La2Cu2SO3 [R-3m] by GGA-PBEsol -> E$_{onset}$ (α = 10 μm⁻¹) 2.616 eV, reflectivity at 589 nm 21.52 %, optical constant n at 589 nm 2.731, extinction coefficient at 589 nm 0.018, optical constant n at 193 nm 1.970, extinction coefficient at 193 nm 1.222
Au$_5$Ba$_2$As$_3$ [P$\bar{4}$m2, tetragonal], neutral Kr$_{\mathrm{i}}$ center, 30-atom host supercell, chemical potentials taken from the elemental phases by r²SCAN+SOC (remark: doubtful: it includes the strain energy of another functional's geometry) -> defect formation energy 3.00 eV
RuMgO$_4$ [Pnc2, orthorhombic], neutral V$_{\mathrm{Mg}}$ center, 24 atoms per supercell by r²SCAN+D3(BJ)-ATM (remark: doubtful: the cell isn't fully relaxed) -> density of electronic states g(E) within roughly 0.4 eV on either side of the Fermi level 0.395 states/eV per atom
Pt$_2$CoRh$_6$, (100) surface slab, thickness ≈ 11 Å, indices referred to the ordered cell by GGA-PBEsol -> a-axis length 3.787 Å, b-axis length 5.983 Å, mean nearest-neighbour distance 2.591 Å, thickness between the outermost atoms 9.866 Å
Au$_4$TiMg, (010) surface slab, ~9 Å slab cut parallel to {001} of the tetragonal parent structure, with Cu occupying the outermost Au sites by r2SCAN meta-GGA -> magnetization M 0.30 μB/atom
Co$_6$NiTi [Fm$\bar{3}$m, cubic] by PBEsol+DMFT -> maximum long-time d-shell magnetic moment in the paramagnetic phase 0.595 Bohr magnetons, max. instantaneous d moment 1.618 Bohr magnetons, mass enhancement m*/m 2.087
YCo2Zn [R3m], (11-20) surface, 6.0 Å film by HISS -> density of electronic states g(E) within roughly 0.2 eV on either side of the Fermi level 0.439 states/eV per atom, degree of spin polarisation around E$_F$ -0.52 %, maximum local spin moment 1.973 Bohr magnetons
VTlAgF$_6$ [F$\bar{4}$3m, cubic] by GGA-PBEsol -> density of electronic states g(E) within roughly 0.4 eV on either side of the Fermi level 0.467 states/eV per atom, degree of spin polarisation around E$_F$ 99.94 %, maximum local spin moment 0.783 Bohr magnetons
(11$\bar{2}$0) Hf$_3$O surface [P6$_3$22, hexagonal], 11.0 Å thin film by r2SCAN meta-GGA -> mean nearest-neighbour distance 2.217 Å, z$_{max}$ − z$_{min}$ of the slab's atomic positions 9.787 Å, minimum nearest-neighbour distance 2.108 Å
ordered W$_{0.5}$Mo$_{0.5}$S$_{1.5}$Se$_{0.5}$ [C2/m, monoclinic], two-dimensional structure, thickness of 2 layers by r²SCAN+D3(BJ) -> harmonic mean of the directional hole effective masses 1.285 m_0
Al$_2$Ru$_3$Mo [P4/mmm, tetragonal] by r2SCAN meta-GGA -> formation energy -0.52 eV atom⁻¹
B$_4$AlSbP$_2$As$_2$ [Imm2, orthorhombic] by GGA-PBEsol (remark: doubtful: the cell and its end members may not have kept one structure) -> formation energy referenced to the Imm2 phases of B$_4$AlP$_3$As$_2$ and B$_4$AlSb$_3$As$_2$ 5.129 meV atom⁻¹